Computed values

hybrid DFT (HSE06) run on Fe₂Nb₂O₇ (C2/m), (010) face, 12.1 Å thick film finished: net moment = 0.73 μB per atom